r2SCAN+rVV10 run on HfRuTe (space group F-43m) finished: magnetic moment = 0.00 μB/atom
DFT-r2SCAN run on rhombohedral Y26Ni4Co9PdSi13I25 (space group R3) finished: shear modulus = 13 GPa, Young's modulus = 33 GPa
DFT-r2SCAN run on Mg15Te4Se11 (space group P3m1) finished: shear modulus = 16 GPa, Young's modulus = 44 GPa
r2SCAN+rVV10 run on orthorhombic Na2MgI2Br2 (space group Cmmm) finished: magnetic moment = 0.00 μB/atom